* Rb4CdP2 (R-3m, #166): r2SCAN (remark: without LO-TO splitting) highest phonon wavenumber at q = 0 (without LO–TO splitting) 341 1/cm
* PdAg4Sn (C2/m): r2SCAN (remark: without LO-TO splitting) highest phonon wavenumber at q = 0 (without LO–TO splitting) 171 1/cm
* ScInSe3 (P21/m, #11): PET-OMAD-S (machine-learned potential) (remark: without LO-TO splitting) highest phonon wavenumber at q = 0 (without LO–TO splitting) 280 1/cm
* CdPdAu6 (I4/mmm, #139): HSE06 (remark: without LO-TO splitting) highest phonon wavenumber at q = 0 (without LO–TO splitting) 152 1/cm
* CuPF6 (Fm-3m, #225): PET-MAD-S 1.6 (machine-learned potential) (remark: without LO-TO splitting) highest phonon wavenumber at q = 0 (without LO–TO splitting) 773 1/cm
* ZrVNbN3 (P3m1, #156): r2SCAN (remark: without LO-TO splitting) highest phonon wavenumber at q = 0 (without LO–TO splitting) 554 1/cm
* Cu2InGaTe4 (I-4, #82), +2.25% biaxial strain in the (110) plane: r2SCAN (remark: without LO-TO splitting) highest phonon wavenumber at q = 0 (without LO–TO splitting) 189 1/cm
* AlGa2Ge (P4/mmm): HSE06 (remark: without LO-TO splitting) highest phonon wavenumber at q = 0 (without LO–TO splitting) 210 1/cm
* TiAl3 (P63/mmc, #194): PET-OMAD-S (machine-learned potential) (remark: without LO-TO splitting) highest phonon wavenumber at q = 0 (without LO–TO splitting) 361 1/cm
* PdCuAl2 (P4/mmm, #123), on the lattice of PdCuZn2: PET-OMAD-S (machine-learned potential) (remark: without LO-TO splitting) highest phonon wavenumber at q = 0 (without LO–TO splitting) 374 1/cm
* Pb3InO (Pm-3m, #221): HSE06 (remark: without LO-TO splitting) highest phonon wavenumber at q = 0 (without LO–TO splitting) 73 1/cm
* SrBaO4 (C2/m, #12): r2SCAN (remark: without LO-TO splitting) highest phonon wavenumber at q = 0 (without LO–TO splitting) 913 1/cm
* ScGa2 (Cmcm, #63): PET-OMAD-S (machine-learned potential) (remark: without LO-TO splitting) highest phonon wavenumber at q = 0 (without LO–TO splitting) 264 1/cm
* InPd2Cu (Fm-3m, #225): MACE-MPA-0 (machine-learned potential) (remark: without LO-TO splitting) highest phonon wavenumber at q = 0 (without LO–TO splitting) 166 1/cm
* ScTiN (P-6m2, #187), on the lattice of ScZrN: PET-OMat-S (machine-learned potential) (remark: without LO-TO splitting) highest phonon wavenumber at q = 0 (without LO–TO splitting) 548 1/cm
* Y3B2 (R-3m, #166), on the lattice of Y3C2: HSE06+D3(BJ) (remark: without LO-TO splitting) highest phonon wavenumber at q = 0 (without LO–TO splitting) 510 1/cm
* Cd3MoN4 (Pmn21, #31): r2SCAN (remark: without LO-TO splitting) highest phonon wavenumber at q = 0 (without LO–TO splitting) 848 1/cm
* TiV4W (F-43m, #216), -2% biaxial strain in the (001) plane: PBEsol (remark: without LO-TO splitting) highest phonon wavenumber at q = 0 (without LO–TO splitting) 412 1/cm
* TaCu3 (I4/mmm, #139), on the lattice of TaNi3: r2SCAN (remark: without LO-TO splitting) highest phonon wavenumber at q = 0 (without LO–TO splitting) 269 1/cm
* CaPbCl2I2 (P-1, #2): r²SCAN+rVV10 (remark: without LO-TO splitting) highest phonon wavenumber at q = 0 (without LO–TO splitting) 234 1/cm
* Na3Sr3AsSb2 (P-62m, #189), on the lattice of Na3Ba3AsSb2: HSE06 (remark: without LO-TO splitting) highest phonon wavenumber at q = 0 (without LO–TO splitting) 176 1/cm
* RbLaS2 (R-3m): LDA (remark: without LO-TO splitting) highest phonon wavenumber at q = 0 (without LO–TO splitting) 246 1/cm
* LuCoIrGe2 (I-4m2), +1.5% biaxial strain in the (001) plane: r2SCAN (remark: without LO-TO splitting) highest phonon wavenumber at q = 0 (without LO–TO splitting) 301 1/cm
* Be2Hg5Te7 (R3m, #160): PET-OMat-S (machine-learned potential) (remark: without LO-TO splitting) highest phonon wavenumber at q = 0 (without LO–TO splitting) 476 1/cm
* ScIn2GaN4 (C2/m, #12), -1.5% biaxial strain in the (010) plane: r2SCAN (remark: without LO-TO splitting) highest phonon wavenumber at q = 0 (without LO–TO splitting) 638 1/cm
* Fe2CoIr6 (P-31m, #162), +4.5% biaxial strain in the (0001) plane: PET-OMat-S (machine-learned potential) (remark: without LO-TO splitting) highest phonon wavenumber at q = 0 (without LO–TO splitting) 274 1/cm
* LaTiPt2Ga (I-4m2): PET-MAD-S 1.6 (machine-learned potential) (remark: without LO-TO splitting) highest phonon wavenumber at q = 0 (without LO–TO splitting) 228 1/cm
* Ga7P4As2Sb (R3m, #160): r2SCAN (remark: without LO-TO splitting) highest phonon wavenumber at q = 0 (without LO–TO splitting) 377 1/cm
* Na2ScSbS4 (P2/m, #10), on the lattice of Na2ScSbSe4: r2SCAN (remark: without LO-TO splitting) highest phonon wavenumber at q = 0 (without LO–TO splitting) 268 1/cm
* LaOBr (P4/nmm, #129), at 1 GPa: HSE06 (remark: without LO-TO splitting) highest phonon wavenumber at q = 0 (without LO–TO splitting) 462 1/cm
* AgLiIn2Se4 (I-4, #82), on the lattice of NaLiIn2Se4: PBEsol (remark: without LO-TO splitting) highest phonon wavenumber at q = 0 (without LO–TO splitting) 265 1/cm
* La2Sc3P4As (Imm2, #44), +1.6% biaxial strain in the (010) plane: CHGNet 0.3.0 (machine-learned potential) (remark: without LO-TO splitting) highest phonon wavenumber at q = 0 (without LO–TO splitting) 244 1/cm